At the PBEsol level, the point defect Cl_Se in Sc₂Se (P6₃/mmc) (substitution level 1/8) shows an electronic density of states near the Fermi level (within about 0.4 eV) of 1.265 states/eV per atom.